{"formula": "Hf5Co4Ge", "sg": "P4/mmm", "xc": "PBEsol", "atomic volume [Å3/atom]": 16}
{"formula": "BaMg2AgSi", "sg": "I4mm", "case": "+1% biaxial strain in the (001) plane", "xc": "PBEsol", "atomic volume [Å3/atom]": 25}
{"formula": "Ca4Ir4Si3Ge", "sg": "R3", "xc": "HSE12s", "atomic volume [Å3/atom]": 21}
{"formula": "MgPbP2", "sg": "I-42d", "case": "+1.6% uniaxial strain along [001]", "xc": "PET-OMat-S (machine-learned potential)", "atomic volume [Å3/atom]": 27}
{"formula": "Mn3Co2Ni7", "sg": "Pmmm", "case": "at 8 GPa", "xc": "PBEsol", "atomic volume [Å3/atom]": 10}
{"formula": "La3AuN3", "sg": "P4/mmm", "case": "+1.5% uniaxial strain along [100]", "xc": "HSE06", "atomic volume [Å3/atom]": 18}
{"formula": "CoCuAuNi2", "sg": "P4mm", "xc": "HSE06", "remark": "doubtful: the cell isn't fully relaxed", "atomic volume [Å3/atom]": 13}
{"formula": "VZnGa", "sg": "P63/mmc", "case": "at 6 GPa", "xc": "HSE06", "remark": "doubtful", "atomic volume [Å3/atom]": 14}